Computed values

## monoclinic HfO2 (P21/c), W on Hf's site next to a vacancy of Hf, net spin 2 μB at charge +2 and 1 μB at charge +1
DD-r2SCAN + one-dimensional multiphonon theory with HSE06 coupling results
remark: the same atoms are lower as another defect; the pair isn't bound at some charges; the host also self-traps holes; such values missed their lab check badly, and real capture can be far faster
direct multiphonon capture cross-section at 300 K (hole capture at charge +1): 1.8e-17 cm²

## 4H-SiC, Si(C)–Al(Si) complex, on the quasi-cubic site of C and the quasi-cubic site of Si, net spin 1 μB at charge 0 and 0 μB at charge -1
DD-r2SCAN + one-dimensional multiphonon theory with HSE06 coupling results
remark: the pair isn't bound at some charges; other routes probably dominate; such values missed their lab check badly, and real capture can be far faster
direct multiphonon capture cross-section at 300 K (electron capture at charge 0): 1.8e-23 cm²